Simulation summary

## fluorinated wurtzite ZnO(10-10), with 11.9 F per nm², surface Zn atom (bonded to 2 F and 2 O, and to O of the adsorbate; 1.0 Å below the adsorbate-free surface's top heavy atom) beside reacted hexafluoroacetylacetone (enol) (split into C5HF6O2 (on Zn) and H (on O)), coverage 0.75 per nm²
PBEsol ΔSCF on r2SCAN+rVV10 geometries results
remark: its lab check passed, but had no case like this; the surface is metastable, as it has a lower form; its calibration, in a metal, may not carry over; other products may be lower
Zn 2p3/2 BE (vs. E_vac of the adsorbate-free surface, one-point calibration to experiment): 1028.02 eV